Computed values

With vdW-DF-cx, we obtain for a sheet of BN (P-6m2) (1 layer) a valence band maximum below the vacuum level of 6.01 eV.
Calculations on a (101̄0)-oriented hexagonal close-packed Ru surface (14.1 Å film) with GGA-PBE yield an electronic density of states near the Fermi level (within about 0.2 eV) of 1.287 states/eV per atom.
With DFT-LDA, we obtain for trigonal GaAl₂P₃ (P3m1, no. 156) a G_Hill of 51.53 GPa, a polycrystalline Young's modulus (Hill) of 129.6 GPa, a C11 of 167.8 GPa, a C12 of 55.41 GPa, a C13 of 44.77 GPa and a C33 of 177.7 GPa.
Calculations on Sn substituting for Al in Fe3Al (Fm-3m) (25% Sn) with r²SCAN yield an electronic density of states near the Fermi level (within about 0.4 eV) of 0.739 states/eV per atom, a spin polarization near EF of -54.24 %, a total spin magnetic moment of the cell of 28.82 μ_B and a maximum local spin moment of 2.630 μ_B.
Calculations on a 2D sheet of rhombohedral SnMgTiTe₄ (R3m, no. 160) (2 layers) with DFT-LDA yield a net magnetic moment μ of 0.06 Bohr magnetons per atom.
With DFT-LDA, we obtain for a (100)-oriented tetragonal ZrLi surface (P4/nmm, no. 129) (9.0 Å film) (remark: doubtful: it includes the strain energy of another functional's geometry) a surface formation energy of 1.26 J/m².
With SevenNet-l3i5 (machine-learned potential), we obtain for Ag4SeSO8 (F222) a highest Γ-point phonon frequency of the simulation cell of 971.7 cm⁻¹ and a mixing energy relative to Ag₂SO₄ and Ag₂SeO₄ in the Fddd structure of -0.486 meV per atom.
With GGA-PBE, we obtain for a gallium substitutional on silicon (site 6 of 7) in monoclinic ordered Ge₀.₃Si₀.₇ (Cm, no. 8) (1 in 21) an a of 6.831 Å, a lattice constant b of 3.947 Å, a unit-cell parameter c of 16.17 Å, a mean distance between the dopant and its 4 nearest neighbours of 2.439 Å and a relative change in volume per atom of 0.620 %.
With PET-MAD-S 1.6 (machine-learned potential), we obtain for monoclinic Si₄GeC (Pm, no. 6) a highest Γ-point phonon frequency of the simulation cell of 894.4 cm⁻¹.
Calculations on Al2GaAs3 (I-4m2) with GGA-PBEsol yield an a of 4.026 Å, a unit-cell parameter c of 17.02 Å, a ρ of 4.195 g/cm^3, an average nearest-neighbor distance of 2.460 Å and a shortest interatomic distance d_min of 2.458 Å.
Calculations on monoclinic W₂MoSi₆ (C2/m, no. 12) with SevenNet-l3i5 (machine-learned potential) yield an average volume per atom of 13.7 Å³ per atom.
Calculations on InAlSb2 (P-4m2) with GGA-PBEsol yield an average volume per atom of 31.8 Å³ per atom.
Calculations on a thin (101̄0)-oriented layer of NbN (about 8 Å thick, with Hf for the outermost Nb) with GGA-PBE yield an electron work function of 3.85 eV.
With GGA-PBEsol, we obtain for orthorhombic ordered Sn₀.₅Si₀.₅O₂ (Pmmm, no. 47) a ΔEf of -2.06 eV/atom.
With EAM (force field), we obtain for the (010) surface of TiWAl4 (Amm2) (9.6 Å film) a surface formation energy of 1.17 J/m².
With GGA-PBE, we obtain for the (11-20) surface of WSiC2 (P63mc) (4.7 Å film) an average nearest-neighbor distance of 1.881 Å, a geometric slab thickness excluding atomic radii of 3.226 Å and a shortest interatomic distance d_min of 1.823 Å.
Calculations on a neutral ruthenium monovacancy in tetragonal RuNiAl₂ (P4/mmm, no. 123) (under -3% of biaxial strain in the (001) plane, 32-atom cell, from the pure elements) with GGA-PBEsol yield a formation enthalpy of 1.80 eV.
Calculations on a lead substitutional on gallium in trigonal ordered Ga₀.₅Al₀.₅N (P3m1, no. 156) (1 in 9) with GGA-PBE yield a calculated maximum bandgap in the neighbourhood of the Fermi energy of 1.397 eV and a calculated energy separation between the highest filled and lowest empty states of 0.000 eV.
Calculations on Ag2AlGaAs2I2 (C2) with SevenNet-l3i5 (machine-learned potential) yield a ΔEf of -0.22 eV/atom.
Calculations on the (100) surface of rutile VO2 (P42/mnm) (4.5 Å film) with DFT-LDA yield an electronic density of states near the Fermi level (within about 0.2 eV) of 0.949 states/eV per atom.
With r2SCAN+rVV10, we obtain for a (101̄0)-oriented wurtzite InN surface (P6₃mc, no. 186) (12.3 Å film) (remark: doubtful: it includes the strain energy of another functional's geometry) a surface formation energy of 1.64 J/m².
With PET-OMat-S (machine-learned potential), we obtain for monoclinic GaAl₅As₂P₄ (Cm, no. 8) a bulk elastic modulus of 91 GPa.
Calculations on a 2D sheet of ordered Hf₀.₅Ti₀.₅S₂ with optB86b-vdW yield a conduction band minimum below the vacuum level of 5.78 eV.
With GGA-PBE, we obtain for a 2D sheet of ordered CrICl₀.₅Br₁.₅ a net magnetic moment μ of 0.75 Bohr magnetons per atom.